Simulation summary

crystal  space group  theory  shear modulus [GPa]  Young's modulus [GPa]
Al2PN  I-42d  r2SCAN  78  196
Bi4BaCs3O12  Im-3m  r2SCAN+rVV10  86  206
GaLiSiSe4  I-4  r2SCAN+rVV10  20  49
GaPON2  P21  r2SCAN  70  166
AlAuDy  Pnma  r2SCAN  50  129
Pr23Os7Tl4  P63mc  PBEsol  22  60
Hg2BaAs2  I41/amd  r2SCAN  12  31
Hf6AlO9N3  R3  r2SCAN  91  240
NiSc3H4  P4/mmm  r2SCAN  56  143
PbAs2O6  P-31m  r2SCAN  62  160
SiS  Cmc21  r2SCAN+rVV10  22  54
Bi4Sn4MgY4Li3  P-4m2  r2SCAN+rVV10  31  78
SnBi3Sb6  R3m  r2SCAN+rVV10  17  43
NiS  P42/m  r2SCAN  40  109
CdPdMg4Ca  Cmcm  r2SCAN  20.2  53
Sc3Rh4Al  R-3m  r2SCAN  74  193